- tetragonal MgScTi4Co6 (space group I4/mmm, no. 139), at 5 GPa: PBEsol mean density of states in a window of roughly ±0.4 eV centred on EF 0.837 states/eV per atom, spin polarisation near the Fermi level 7.95 %, maximum local spin moment 0.394 μ_B
- cubic CrRu3 (space group Pm-3m, no. 221): MACE-MPA-0 (machine-learned potential) aggregate compressional wave velocity VP 6.522 km s⁻¹, aggregate shear-wave velocity VS 3.683 km s⁻¹, θD from elastic constants 511.6 K
- monoclinic CsTlIn2ICl3 (space group Pm, no. 6): LDA (remark: doubtful) mh* (harmonic average over directions) 1.868 mₑ
- tetragonal AgAuZnSiS4 (space group I-4, no. 82), (001) plane strained biaxially by +2%: GLLB-SC CBM effective mass 0.20 mₑ
- rhombohedral SmOBr (space group R-3m, no. 166): HSE06 maximum local spin moment 4.903 μ_B
- orthorhombic Ba2IrCuAl4 (space group Amm2, no. 38): PET-MAD-S 1.6 (machine-learned potential) volume 23.7 Å³ per atom
- monoclinic ZnPbHg6Te8 (space group Pm, no. 6): r²SCAN calculated electronic band gap 0.00 eV
- cubic HfTaMn2 (space group Fm-3m, no. 225): PBEsol theoretical density 13.53 g/cm^3, average nearest-neighbour interatomic distance 2.655 Å
- trigonal In3AlNAs3 (space group P3m1, no. 156), (0001) plane strained biaxially by -1.2%: r²SCAN E_strained − E_unstrained 2.867 meV atom⁻¹, avg. in-plane stress (+ = tension) -1.619 GPa
- hexagonal PuNi5 (space group P6/mmm, no. 191): r²SCAN (remark: doubtful: the run may have ended in a false, metastable or unconverged electronic or spin state) net magnetic moment μ 1.06 Bohr magnetons per atom
- tetragonal Lu4SnSiS2 (space group I-4m2, no. 119): r²SCAN elastic constant C33 179.6 GPa, elastic constant C44 36.77 GPa, polycrystalline Poisson's ratio ν (Hill average) 0.219, aggregate compressional wave velocity VP 4.203 km s⁻¹, aggregate shear-wave velocity VS 2.522 km s⁻¹, θD from elastic constants 292.8 K
- chalcopyrite AgInS2, (001) plane strained biaxially by +1.5%: HSE06 cell parameter a 6.000 Å, c-axis lattice parameter 11.11 Å, theoretical density 4.766 g/cm^3, average nearest-neighbour interatomic distance 2.507 Å, distance from sulfur to the closest atom in its first coordination shell 2.478 Å, longest S bond length in the first coordination shell 2.594 Å; vs experimental value: unstrained AgInS2 (chalcopyrite, I-42d): density = 5 g/cm³ (X-ray); unstrained AgInS2 (chalcopyrite, L.T., I-42d): a = 5.828, c = 11.19 Å (298 K)